Within WC, the Ta-Cu-Al compound TaCuAl (Cmmm, orthorhombic) is found to have a density of states within about 0.2 eV of the Fermi energy of 0.422 states/eV per atom.